Simulation summary

Crystal, Symmetry, System, Functional, Remark, Result
TiSb3P, "Pm, monoclinic", uniaxial strain ∥ [010]: +2%, HSE06, doubtful, energy relative to the unstrained structure 2.871 meV per atom
Ga6Al2P5Sb3, R3m, "+1.6% biaxial strain in the (11-20) plane, other dimensions held", PET-OMAD-S (machine-learned potential), -, energy relative to the unstrained structure 5.657 meV per atom; mean biaxial stress (tension positive) 2.342 GPa
Ga6PAs5, Cm, -3% biaxial strain in the (010) plane, PET-OMat-S (machine-learned potential), -, energy relative to the unstrained structure 17.89 meV per atom; mean biaxial stress (tension positive) -4.232 GPa
RuO4, "C2/c, monoclinic", (001) plane strained biaxially by -2%, r2SCAN+D3(BJ), -, energy relative to the unstrained structure 2.044 meV per atom; mean biaxial stress (tension positive) -0.841 GPa
Ac2O3, P-3m1, "-3% biaxial strain in the (0001) plane, other dimensions held", PET-OMat-S (machine-learned potential), -, energy relative to the unstrained structure 32.01 meV per atom; mean biaxial stress (tension positive) -9.816 GPa
Mg2SiS4, P-3m1, +1% uniaxial strain along [11-20], PET-OMat-S+D3(BJ) (machine-learned potential), -, energy relative to the unstrained structure 0.351 meV per atom; uniaxial stress (tension positive) 0.584 GPa
Sr3BiO6, "R-3, rhombohedral", uniaxial strain ∥ [0001]: +0.5%, MACE-MPA-0 (machine-learned potential), -, energy relative to the unstrained structure 0.108 meV per atom; uniaxial stress (tension positive) 0.425 GPa
InGa5P2Sb4, P3m1, -1.5% biaxial strain in the (0001) plane, r2SCAN, -, energy relative to the unstrained structure 5.355 meV per atom; mean biaxial stress (tension positive) -2.105 GPa
BaAg2SiSe2Te2, "Fmm2, orthorhombic", "+3% strain along [001], no Poisson relaxation", SOGGA, -, energy relative to the unstrained structure 2.606 meV per atom; uniaxial stress (tension positive) 1.044 GPa
HfGeSi2O8, "P3, trigonal", "+1.6% (0001) biaxial strain, out-of-plane dimension fixed", PBEsol, -, energy relative to the unstrained structure 0.773 meV per atom; mean biaxial stress (tension positive) 0.692 GPa
BaRh2Sn, "P63/mmc, hexagonal", "-3% (10-10) biaxial strain, out-of-plane dimension fixed", PET-MAD-S 1.6 (machine-learned potential), -, energy relative to the unstrained structure 17.49 meV per atom; mean biaxial stress (tension positive) -3.995 GPa
Pt2Sn3, "P21/m, monoclinic", (010) plane strained biaxially by -1.5%, CHGNet 0.3.0 (machine-learned potential), -, energy relative to the unstrained structure 0.722 meV per atom; mean biaxial stress (tension positive) -0.351 GPa
Sb2InSn, "P4/mmm, tetragonal", (001) plane strained biaxially by -3%, HISS, doubtful, energy relative to the unstrained structure 29.49 meV per atom
Mn6GaGe, P4/mmm, -1% biaxial strain in the (100) plane, PET-OMat-S (machine-learned potential), -, energy relative to the unstrained structure 0.700 meV per atom; mean biaxial stress (tension positive) -1.047 GPa
R-phase NiTi, "P-3, trigonal", (0001) plane strained biaxially by +2%, MEAM (force field), doubtful, energy relative to the unstrained structure 8.565 meV per atom; mean biaxial stress (tension positive) 5.018 GPa
CrRh3, "Pm-3m, cubic", (001) plane strained biaxially by -1%, MACE-MPA-0 (machine-learned potential), -, energy relative to the unstrained structure 4.173 meV per atom; mean biaxial stress (tension positive) -4.913 GPa